DFT results

We ran LDA on Zn2Hg7CdTe10 [P1] (remark: doubtful: it includes the strain energy of another functional's geometry) and found that its energy of mixing from Cd4ZnTe5 and Hg4ZnTe5 in the Cm structure is 1.167 meV/atom.
We ran optB88-vdW on Cd3Hg5Zn2Te10 [P1] (remark: doubtful: it includes the strain energy of another functional's geometry) and found that its energy of mixing from Cd4ZnTe5 and Hg4ZnTe5 in the Cm structure is 2.777 meV/atom.